AlH2(dmap) adsorbed on Al-terminated Ni2Al3(10-11), dmap: 1-dimethylamino-2-propoxide by RPBE//rev-vdW-DF2 (remark: the same calculation in rev-vdW-DF2 missed its lab check on binding energies) -> harmonic free energy of adsorption at 10 Pa (200 °C) 0.12 eV, harmonic free energy of adsorption at 10 Pa (300 °C) 0.42 eV, harmonic free energy of adsorption at 10 Pa (400 °C) 0.72 eV
a-InGaZnO4 obtained at a quenching rate of 3 K ps⁻¹, H that isn't a hydroxyl's at an O vacancy holding one H (charge 0; with one electron trapped on metals) by LAK on r2SCAN geometries (remark: not checked against measurements; a learned potential made the glass; such forms are almost never the stable ones; most sites may ionize in a larger cell; some sites aren't minima in HSE06; some sites have a separate and much higher structure than the next lower charge's) -> isotropic ¹H hyperfine coupling (mean over 13 sites) 75 MHz, isotropic ¹H hyperfine coupling (lowest of 13 sites) 6.0 MHz, isotropic ¹H hyperfine coupling (highest of 13 sites) 187 MHz, scatter (1σ) of the isotropic ¹H hyperfine coupling (over 13 sites) 59 MHz, isotropic ¹H hyperfine coupling (mean over the 3 sites where it's bonded to 1 In and 1 Ga) 52 MHz, isotropic ¹H hyperfine coupling (mean over the 3 sites where it's bonded to 1 In and 1 Zn) 100 MHz
interstitial H near the interface of SiO2 with the polar 4H-SiC faces, (0001) and (000-1), 3.1 Å into the amorphous SiO2 from interface 2, the C face, (000-1), of 4H-SiC against SiO2, bonded to 1 O at charge +1, bonded to 1 O at charge -1, Fermi level at the VBM of 4H-SiC, against H2 molecules by DFT-r2SCAN (remark: one site in one model; its rebonding leaves an atom further out short of a bond; the H stays a proton, with its electrons on the stack's own atoms; not checked against measurements) -> formation energy (charge 0) -1.30 eV, formation energy (charge -1) 0.27 eV
hexagonal lanthanum sesquioxide, Sn_La center, charge 0, spin 1/2, about C3v symmetry, nucleus: La with 7 O at 2.40 to 2.74 Å, 5.63 Å from the atom with the most spin, mean of 3 alike by DFT-HSE06 (remark: this charge is never the stable one; the isotropic part lacks core polarization) -> principal ¹³⁹La hyperfine value (smallest in size) 12.2 MHz, principal ¹³⁹La hyperfine value (middle in size) 12.4 MHz, principal ¹³⁹La hyperfine value (largest in size) 16.7 MHz
monoclinic hafnium(IV) oxide (space group P21/c), Nb_Hf–H_i pair, total magnetization (μB): 1 for q = +1, 0 for q = 0, metastable minimum for q = +1 by DFT-HSE06 (remark: a lower electronic state was found; such values missed their lab check) -> relaxation energy (charge +1, from the geometry of charge 0) 2.83 eV, relaxation energy (charge 0, from the geometry of charge +1) 2.37 eV
2H-aluminium nitride, Ca_Al–Hf_Al pair, charge +1, spin 1/2, about C1 symmetry, nucleus: N with 4 Al at 1.85 to 1.90 Å, 2.78 Å from the atom with the most spin by DFT-HSE06 -> isotropic ¹⁴N hyperfine coupling a 3.44 MHz, axial ¹⁴N hyperfine coupling b (A∥ = a + 2b) 3.08 MHz, quadrupole coupling eQVzz/h of ¹⁴N 0.11 MHz, field-gradient asymmetry η 0.72, net spin on the atom (in its Voronoi cell) 0.053 electrons, net s spin on the atom (in its PAW sphere) 0.002 electrons
elementary step CCCH2CH2C(O)O* + O* → CCCH2CHC(O)O* + OH* on Ir(100) by harmonic transition-state theory on RPBE//rev-vdW-DF2 (remark: the barrier may be too low, as DFT didn't follow the whole path) -> log10 of the forward rate constant in s⁻¹ (200 °C, per site at unit coverages) -3.3, log10 of the forward rate constant in s⁻¹ (300 °C, per site at unit coverages) -0.6, log10 of the forward rate constant in s⁻¹ (400 °C, per site at unit coverages) 1.3, log10 of the backward rate constant in s⁻¹ (300 °C, per site at unit coverages) 2.9
gas-phase reaction NbCl5(NH3) → NbCl5 + NH3 by PBE0-D3(BJ) (remark: not checked against measurements) -> reaction entropy at 298 K and 1 bar 133 J/(mol K)
a free-standing (111) film of 5 cation layers cut from cubic (Fm-3m) ZrO2, with 2 H2O taken up on each face per 45 Å² cell by r2SCAN+rVV10 (remark: not checked against measurements; the film left that phase as it relaxed, and what it became depends on the search) -> excess stress per face along the cell's 7.18 Å edge (positive if tensile) 3.26 N/m, excess stress per face perpendicular to the cell's 7.18 Å edge (positive if tensile) 2.42 N/m, magnitude of the shear excess stress per face along the cell's 7.18 Å edge 0.00 N/m
CuCl(110), reaction Cu(TMEDA)* + Cl* → Cu vacancy + CuCl(TMEDA)(g) (TMEDA = tetramethylethylenediamine) at a top Cu atom (originally bonded to 3 Cl), 1.60 nm² supercell by HSE06-D3(BJ)//r2SCAN+rVV10 (remark: not checked against measurements; the whole slab distorted, so it may not be the real surface) -> desorption energy of the etch product 1.97 eV
the aqueous oxidation of the Si-Si bond of SiHF-Si on an edge of a ten-atom cage cut from silicon and capped with H, as on a (100) face (a cluster model of silicon) by H2O2 with NH3, 3 further explicit waters, etchant at 1 mol/L, its parts already together, multistep oxidation by PBE0-D3(BJ)/SMD//B3LYP-D4 (remark: this method missed its lab check; the change with temperature is unreliable) -> log10 of the Eyring rate per bond in s⁻¹ (80 °C, 1 mol/L of preassociated etchant) 6.8
bare (110) face of In0.5Ga0.5As, surface In atom (bonded to 3 As, and to N of the adsorbate; 0.4 Å below the adsorbate-free surface's top heavy atom) beside intact adsorbed SiMe2(NMe2)2, surface coverage 0.69 nm⁻² by r2SCAN on r2SCAN+rVV10 geometries (remark: the alloy is an ordered stand-in) -> Bader charge of In (ground state) 0.89 e, Bader charge of In (with the core hole, counting its charge) 0.99 e